Relaxed structures from a DFT study of interstitial Li at the P core of the 90° Shockley partial in GaP (F-43m)

They can include metastable forms and reference structures, such as a clean host or a free molecule. Learned potentials proposed many of the starting structures, and made any amorphous part.

The defect in the dipole's cell (Ga288LiP288, charge -1), relaxed in r2SCAN:
577
Lattice="18.8726 -18.9398 0.0166 21.1277 18.9398 -0.0294 0 0 15.4207" pbc="T T T"
P 10.557 -9.861 0.009
Ga 19.507 -9.069 0.004
P 19.548 -6.705 0.008
P 26.163 -6.708 0.006
Ga 28.383 -5.951 0.024
Ga 8.266 -5.875 0.006
Ga 21.778 -5.91 0.008
P 28.447 -3.586 0.023
P 8.179 -3.514 0.004
P 21.904 -3.545 0.012
Ga 17.501 -2.756 0.009
Ga 24.139 -2.75 0.012
P 17.836 -0.407 0.013
Ga 7.596 0.396 0.041
Ga 20.071 0.402 0.011
P 20.326 2.76 0.004
P 13.805 2.888 -0.008
Ga 29.413 3.482 0.05
Ga 15.996 3.608 0.002
Ga 22.565 3.563 0.004
P 16.068 5.948 0.002
P 22.675 5.925 -0.001
P 29.423 5.872 0.008
Ga 18.272 6.724 -0.006
Ga 24.914 6.711 -0.001
Ga 31.672 6.683 -0.016
P 11.664 9.06 -0.008
P 18.294 9.075 -0.013
P 24.951 9.078 -0.01
Ga 13.884 9.793 0.001
Ga 20.502 9.871 -0.016
Ga 27.186 9.873 -0.007
P 13.87 12.127 0.019
P 27.164 12.241 -0.021
P 3.312 -0.396 0.051
Ga 30.679 -2.903 0.161
Ga 13.381 0.589 0.235
P 31.289 -0.61 0.593
Ga 11.159 0.588 1.293
P 33.336 -0.601 1.605
P 11.773 -3.429 1.784
Ga 37.794 0.408 1.849
P 10.546 2.833 1.823
P 16.316 -16.178 1.917
Ga 18.536 -15.371 1.928
P 18.423 -13.012 1.929
P 25.039 -12.974 1.911
Ga 13.905 -12.262 1.927
Ga 20.643 -12.22 1.93
P 13.908 -9.872 1.925
P 20.615 -9.859 1.93
P 27.216 -9.848 1.917
Ga 16.153 -9.071 1.932
Ga 22.83 -9.058 1.932
Ga 29.432 -9.117 1.934
Ga 9.437 -9.028 1.939
P 29.428 -6.781 1.948
P 16.198 -6.698 1.939
P 22.867 -6.701 1.934
P 9.451 -6.631 1.929
Ga 18.448 -5.913 1.938
Ga 25.086 -5.916 1.935
Ga 11.71 -5.816 1.867
P 25.192 -3.556 1.94
P 4.828 -3.525 1.934
P 18.581 -3.548 1.946
Ga 33.771 -2.921 1.876
Ga 14.123 -2.698 1.903
Ga 20.834 -2.745 1.941
P 21.167 -0.392 1.932
P 27.712 -0.436 1.923
Ga 23.448 0.404 1.91
P 4.07 2.768 1.912
P 17.035 2.759 1.928
P 23.687 2.763 1.92
Ga 32.824 3.414 1.9
Ga 25.959 3.529 1.92
Ga 6.239 3.618 1.884
Ga 19.247 3.559 1.931
Ga 12.709 3.673 1.897
P 32.788 5.825 1.905
P 19.354 5.92 1.923
P 26.043 5.906 1.918
P 12.759 6 1.922
Ga 14.976 6.715 1.929
Ga 21.573 6.72 1.924
Ga 28.296 6.691 1.935
Ga 8.365 6.752 1.873
P 14.985 9.055 1.936
P 21.61 9.083 1.915
P 28.328 9.079 1.919
Ga 17.187 9.842 1.915
Ga 23.835 9.879 1.915
P 17.155 12.192 1.902
P 23.811 12.244 1.905
Ga 19.35 12.997 1.898
Ga 26.04 13.05 1.91
P 19.25 15.353 1.874
Ga 21.437 16.167 1.882
P 21.138 18.531 1.879
Ga 31.652 -6.104 1.983
Ga 27.415 -2.791 1.957
Ga 7.06 -2.68 1.969
P 14.631 -0.383 1.977
Ga 4.454 0.412 1.968
Ga 16.827 0.395 1.956
P 30.466 2.663 2.021
P 31.642 -3.796 2.059
P 6.739 -0.325 2.091
Ga 29.907 0.329 2.218
P 11.313 -0.349 3.518
P 36.716 -0.438 3.736
Ga 34.454 0.256 3.742
Ga 12.788 -9.033 3.845
P 12.813 -6.638 3.827
P 34.857 -3.632 3.828
Ga 10.756 -2.642 3.763
Ga 1.081 0.405 3.827
P 34.045 2.68 3.816
P 13.737 2.765 3.812
P 7.279 2.892 3.832
Ga 15.945 3.543 3.849
Ga 36.305 3.53 3.824
Ga 22.579 3.562 3.85
Ga 9.475 3.664 3.766
P 22.687 5.928 3.846
P 9.464 6.003 3.792
Ga 18.252 6.695 3.85
Ga 24.927 6.721 3.845
Ga 31.66 6.668 3.832
Ga 11.668 6.752 3.846
P 18.282 9.053 3.843
P 24.971 9.095 3.839
Ga 20.492 9.856 3.842
Ga 27.212 9.906 3.844
P 20.459 12.216 3.831
P 27.219 12.294 3.833
Ga 16.054 12.959 3.832
Ga 22.67 13.013 3.829
P 22.559 15.372 3.816
Ga 18.145 16.139 3.8
P 19.648 -16.173 3.853
Ga 21.854 -15.371 3.86
P 15.054 -13.044 3.852
P 21.747 -13.012 3.856
Ga 17.293 -12.237 3.856
Ga 23.952 -12.212 3.852
P 10.555 -9.873 3.861
P 17.274 -9.87 3.855
P 23.919 -9.856 3.856
Ga 19.507 -9.075 3.857
Ga 26.128 -9.076 3.851
P 19.554 -6.711 3.859
P 26.143 -6.728 3.863
Ga 28.356 -5.986 3.877
Ga 15.079 -5.877 3.862
Ga 21.783 -5.906 3.862
Ga 8.337 -5.771 3.861
P 28.401 -3.646 3.89
P 15.178 -3.506 3.873
P 21.917 -3.545 3.865
P 8.359 -3.358 3.865
Ga 3.638 -2.761 3.851
Ga 17.47 -2.742 3.866
Ga 24.152 -2.746 3.874
P 3.308 -0.402 3.851
P 17.819 -0.393 3.915
P 24.469 -0.392 3.876
Ga 13.523 0.387 3.885
Ga 20.072 0.403 3.871
Ga 26.727 0.4 3.895
P 20.338 2.762 3.853
P 27.045 2.751 3.879
Ga 29.34 3.507 3.931
P 16.042 5.903 3.855
P 29.404 5.886 3.884
P 11.664 9.086 3.852
Ga 13.889 9.804 3.873
P 13.875 12.134 3.899
Ga 30.599 -2.926 3.975
P 30.874 -0.646 4.059
Ga 7.731 0.586 4.09
Li 32.131 1.231 4.511
Ga 9.948 0.582 5.159
Ga 33.787 -2.808 5.749
P 33.457 -0.502 5.688
Ga 37.761 0.384 5.713
P 10.518 2.828 5.676
Ga 12.72 3.58 5.746
Ga 8.371 6.744 5.735
P 19.246 15.363 5.743
Ga 21.437 16.174 5.745
P 21.147 18.539 5.729
P 16.302 -16.192 5.781
Ga 18.526 -15.383 5.781
P 18.418 -13.02 5.784
P 25.039 -12.973 5.792
Ga 13.917 -12.251 5.781
Ga 20.639 -12.225 5.785
P 13.909 -9.868 5.769
P 20.611 -9.862 5.786
P 27.222 -9.85 5.774
Ga 16.155 -9.075 5.78
Ga 22.828 -9.058 5.781
Ga 29.436 -9.099 5.794
Ga 9.434 -9.034 5.787
P 29.438 -6.763 5.804
P 16.201 -6.707 5.777
P 22.865 -6.699 5.79
P 9.448 -6.637 5.787
Ga 31.649 -6.03 5.843
Ga 18.448 -5.92 5.783
Ga 25.086 -5.913 5.793
Ga 11.705 -5.821 5.772
P 4.806 -3.552 5.771
P 18.578 -3.559 5.781
P 25.197 -3.552 5.808
P 11.759 -3.43 5.772
Ga 20.825 -2.754 5.785
Ga 27.423 -2.777 5.823
Ga 7.023 -2.696 5.773
Ga 14.081 -2.679 5.821
P 6.486 -0.381 5.847
P 21.135 -0.4 5.789
Ga 4.3 0.402 5.809
Ga 16.674 0.401 5.835
Ga 23.362 0.418 5.78
P 4.065 2.771 5.774
P 17.015 2.754 5.782
P 23.66 2.773 5.788
Ga 19.241 3.545 5.777
Ga 32.871 3.486 5.827
Ga 6.243 3.618 5.781
Ga 25.92 3.565 5.796
P 12.749 5.935 5.759
P 19.351 5.91 5.776
P 26.027 5.93 5.785
P 32.793 5.862 5.767
Ga 14.96 6.694 5.784
Ga 21.573 6.708 5.774
Ga 28.281 6.704 5.803
P 14.98 9.039 5.797
P 21.608 9.071 5.768
P 28.322 9.086 5.78
Ga 17.184 9.833 5.771
Ga 23.833 9.865 5.766
P 17.155 12.183 5.76
P 23.804 12.229 5.756
Ga 19.348 13.003 5.758
Ga 26.03 13.03 5.755
P 31.648 -3.707 5.9
P 27.759 -0.426 5.873
P 14.379 -0.327 5.941
P 30.49 2.659 5.877
Ga 30.072 0.248 6.056
P 9.797 -0.372 7.365
Ga 34.55 0.342 7.515
Ga 10.403 -2.666 7.609
Ga 9.491 3.633 7.62
P 19.642 -16.176 7.711
Ga 21.845 -15.374 7.714
P 15.061 -13.021 7.71
P 21.747 -13.011 7.712
Ga 17.296 -12.225 7.712
Ga 23.943 -12.184 7.707
P 10.548 -9.868 7.718
P 17.271 -9.86 7.712
P 23.92 -9.834 7.71
Ga 12.793 -9.061 7.7
Ga 19.503 -9.071 7.712
Ga 26.136 -9.064 7.701
P 12.837 -6.681 7.68
P 19.541 -6.709 7.716
P 26.16 -6.712 7.717
Ga 28.379 -5.963 7.731
Ga 8.265 -5.875 7.715
Ga 15.097 -5.906 7.706
Ga 21.769 -5.913 7.716
P 21.885 -3.552 7.72
P 28.447 -3.607 7.75
P 34.848 -3.65 7.676
P 8.178 -3.515 7.713
P 15.224 -3.545 7.704
Ga 3.663 -2.752 7.711
Ga 17.494 -2.76 7.712
Ga 24.112 -2.75 7.718
P 17.823 -0.41 7.713
P 24.379 -0.392 7.724
P 36.767 -0.427 7.669
Ga 1.072 0.4 7.718
Ga 20.051 0.403 7.704
Ga 26.608 0.409 7.706
P 34.069 2.688 7.704
P 7.331 2.78 7.687
P 20.323 2.759 7.712
P 27.019 2.75 7.729
P 13.808 2.887 7.7
Ga 16 3.605 7.709
Ga 22.561 3.564 7.716
Ga 36.288 3.555 7.684
P 16.071 5.947 7.711
P 22.674 5.926 7.709
P 29.399 5.866 7.734
P 9.46 5.975 7.656
Ga 11.671 6.72 7.684
Ga 18.275 6.722 7.705
Ga 24.911 6.714 7.715
Ga 31.65 6.674 7.704
P 11.667 9.058 7.692
P 18.296 9.074 7.701
P 24.95 9.079 7.702
Ga 13.879 9.814 7.725
Ga 20.504 9.868 7.696
Ga 27.187 9.87 7.709
P 20.469 12.226 7.686
P 27.165 12.239 7.691
Ga 16.053 12.949 7.687
Ga 22.681 13.022 7.685
P 22.577 15.381 7.674
Ga 18.134 16.148 7.675
P 3.315 -0.397 7.769
Ga 7.595 0.395 7.75
Ga 29.326 3.476 7.804
P 13.858 12.156 7.756
Ga 30.664 -2.903 7.874
Ga 13.384 0.588 7.941
P 31.132 -0.596 8.273
Ga 11.161 0.587 9.001
P 33.257 -0.567 9.255
P 11.772 -3.43 9.493
P 10.548 2.832 9.531
P 16.32 -16.173 9.628
Ga 18.536 -15.37 9.637
P 18.423 -13.012 9.636
P 25.039 -12.977 9.619
Ga 13.9 -12.26 9.639
Ga 20.642 -12.222 9.638
P 13.902 -9.872 9.634
P 20.61 -9.862 9.638
P 27.218 -9.854 9.624
Ga 16.149 -9.073 9.642
Ga 22.825 -9.065 9.64
Ga 29.441 -9.135 9.636
P 29.436 -6.803 9.645
P 16.191 -6.701 9.648
P 22.855 -6.709 9.642
P 9.45 -6.632 9.638
Ga 18.439 -5.917 9.646
Ga 25.073 -5.932 9.641
Ga 11.709 -5.817 9.576
P 25.158 -3.572 9.643
P 4.831 -3.525 9.646
Ga 33.734 -2.879 9.583
Ga 20.808 -2.751 9.648
Ga 14.123 -2.7 9.612
P 27.621 -0.449 9.618
Ga 23.314 0.42 9.644
Ga 37.786 0.409 9.591
P 4.072 2.767 9.623
P 17.035 2.755 9.637
Ga 32.812 3.42 9.618
Ga 6.241 3.616 9.594
Ga 19.246 3.555 9.643
Ga 12.711 3.672 9.606
P 32.778 5.829 9.614
P 19.355 5.916 9.634
P 26.031 5.921 9.649
P 12.759 6 9.631
Ga 8.366 6.747 9.581
Ga 14.977 6.714 9.638
Ga 21.573 6.718 9.637
P 14.986 9.054 9.646
P 21.612 9.081 9.627
P 28.327 9.073 9.638
Ga 17.188 9.843 9.63
Ga 23.836 9.88 9.628
P 17.155 12.194 9.62
P 23.814 12.244 9.617
Ga 19.35 13.001 9.613
Ga 26.042 13.05 9.621
P 19.249 15.358 9.597
Ga 21.437 16.169 9.599
P 21.133 18.53 9.607
Ga 9.434 -9.029 9.651
Ga 31.634 -6.049 9.723
P 18.562 -3.553 9.654
Ga 27.371 -2.81 9.653
Ga 7.063 -2.681 9.68
P 14.631 -0.384 9.686
P 21.079 -0.393 9.657
Ga 4.459 0.411 9.681
Ga 16.827 0.392 9.666
P 30.461 2.629 9.737
P 23.658 2.77 9.65
Ga 25.932 3.553 9.668
Ga 28.292 6.682 9.669
P 31.588 -3.715 9.832
P 6.743 -0.325 9.802
Ga 29.82 0.314 9.997
P 11.316 -0.349 11.228
Ga 34.295 0.376 11.332
P 36.608 -0.412 11.435
P 12.811 -6.636 11.537
P 34.837 -3.605 11.529
Ga 10.758 -2.642 11.473
Ga 1.087 0.406 11.541
Ga 26.582 0.381 11.517
P 34.041 2.73 11.516
P 13.736 2.765 11.523
P 7.28 2.892 11.543
Ga 36.289 3.546 11.515
Ga 9.476 3.663 11.476
P 9.464 6.001 11.503
P 20.463 12.215 11.54
P 27.22 12.297 11.545
Ga 16.048 12.975 11.542
Ga 22.673 13.014 11.54
P 22.564 15.373 11.528
Ga 18.125 16.172 11.503
P 19.648 -16.173 11.563
Ga 21.853 -15.374 11.569
P 15.061 -13.028 11.559
P 21.742 -13.018 11.566
Ga 17.296 -12.231 11.562
Ga 23.947 -12.224 11.561
P 10.554 -9.869 11.571
P 17.274 -9.866 11.564
P 23.907 -9.872 11.565
Ga 19.505 -9.076 11.566
Ga 26.116 -9.107 11.557
Ga 12.788 -9.029 11.555
P 26.117 -6.768 11.568
P 19.546 -6.714 11.569
Ga 28.338 -6.083 11.569
Ga 15.078 -5.876 11.574
Ga 21.772 -5.915 11.569
Ga 8.339 -5.77 11.572
P 28.323 -3.764 11.563
P 21.889 -3.555 11.572
P 15.175 -3.506 11.585
P 8.362 -3.357 11.575
Ga 3.642 -2.76 11.562
Ga 24.114 -2.762 11.57
Ga 17.465 -2.743 11.582
P 3.312 -0.401 11.564
P 17.799 -0.394 11.64
P 24.367 -0.402 11.569
Ga 13.525 0.386 11.598
Ga 20.041 0.406 11.609
P 27.053 2.719 11.595
P 20.328 2.762 11.574
Ga 15.945 3.538 11.559
Ga 22.565 3.57 11.575
P 16.043 5.897 11.562
P 22.682 5.935 11.565
P 29.415 5.851 11.609
Ga 11.67 6.749 11.557
Ga 18.253 6.691 11.56
Ga 24.92 6.732 11.569
Ga 31.667 6.672 11.551
P 18.286 9.049 11.553
P 11.665 9.082 11.564
P 24.97 9.103 11.556
Ga 13.888 9.802 11.578
Ga 20.493 9.855 11.553
Ga 27.213 9.91 11.557
P 13.874 12.136 11.605
Ga 29.39 3.453 11.665
Ga 30.447 -2.924 11.763
Ga 7.735 0.587 11.801
P 29.871 -0.618 12.298
Ga 9.95 0.581 12.87
P 27.822 -0.596 13.26
P 33.458 -0.462 13.32
Ga 33.74 -2.827 13.449
Ga 37.728 0.397 13.383
P 10.517 2.829 13.388
Ga 8.37 6.74 13.447
P 19.242 15.371 13.435
Ga 21.435 16.179 13.447
P 21.125 18.543 13.426
P 16.296 -16.18 13.476
Ga 18.522 -15.382 13.487
P 18.415 -13.019 13.493
P 25.037 -12.975 13.502
Ga 13.94 -12.218 13.487
Ga 20.636 -12.23 13.495
P 20.605 -9.868 13.496
P 27.22 -9.855 13.486
P 13.923 -9.844 13.48
Ga 16.165 -9.062 13.491
Ga 22.819 -9.073 13.492
Ga 29.436 -9.112 13.51
Ga 9.437 -9.032 13.499
P 29.432 -6.775 13.518
P 16.207 -6.697 13.489
P 22.848 -6.717 13.498
P 9.45 -6.636 13.499
Ga 25.066 -5.953 13.498
Ga 31.643 -6.049 13.542
Ga 18.452 -5.915 13.496
Ga 11.707 -5.819 13.485
P 18.581 -3.555 13.497
P 25.139 -3.6 13.503
P 4.809 -3.55 13.481
P 11.76 -3.428 13.484
Ga 27.353 -2.905 13.482
Ga 20.827 -2.752 13.503
Ga 7.026 -2.695 13.484
Ga 14.081 -2.679 13.535
P 21.139 -0.399 13.515
Ga 4.306 0.404 13.519
Ga 23.366 0.42 13.509
P 4.064 2.771 13.485
P 17.011 2.754 13.497
P 23.667 2.773 13.501
Ga 19.235 3.547 13.496
Ga 32.912 3.532 13.486
Ga 6.242 3.617 13.492
Ga 12.719 3.58 13.458
Ga 25.935 3.556 13.495
P 12.747 5.936 13.473
P 19.348 5.911 13.49
P 26.034 5.924 13.494
P 32.836 5.904 13.474
Ga 14.962 6.686 13.489
Ga 21.568 6.712 13.489
Ga 28.289 6.702 13.509
P 14.984 9.029 13.497
P 21.608 9.074 13.48
P 28.325 9.085 13.488
Ga 17.185 9.831 13.475
Ga 23.831 9.87 13.48
P 17.158 12.184 13.459
P 23.805 12.232 13.468
Ga 19.349 13.008 13.461
Ga 26.031 13.033 13.465
P 31.616 -3.712 13.599
P 6.49 -0.38 13.557
Ga 16.668 0.402 13.56
P 30.679 2.692 13.596
P 14.376 -0.326 13.659
Ga 31.315 0.389 13.839
P 9.797 -0.371 15.077
Ga 34.532 0.346 15.246
Ga 10.404 -2.665 15.322
P 36.75 -0.426 15.343
Ga 26.84 0.394 15.35
Ga 9.49 3.633 15.332
P 19.638 -16.174 15.418
Ga 21.843 -15.374 15.424
P 15.067 -13.018 15.418
P 21.746 -13.011 15.423
Ga 17.3 -12.223 15.423
Ga 23.943 -12.183 15.418
P 17.275 -9.857 15.423
P 23.921 -9.833 15.421
Ga 12.8 -9.053 15.412
Ga 26.138 -9.061 15.413
P 12.842 -6.674 15.393
Ga 15.102 -5.901 15.42
P 34.851 -3.649 15.36
P 15.23 -3.541 15.418
Ga 3.663 -2.75 15.418
P 24.537 -0.401 15.367
Ga 1.069 0.402 15.411
P 27.102 2.744 15.393
P 34.073 2.698 15.394
P 7.33 2.78 15.399
Ga 36.294 3.556 15.389
P 9.458 5.975 15.369
Ga 11.668 6.721 15.399
P 20.468 12.229 15.39
Ga 16.056 12.943 15.383
Ga 22.681 13.025 15.393
P 22.575 15.384 15.377
Ga 18.137 16.146 15.367
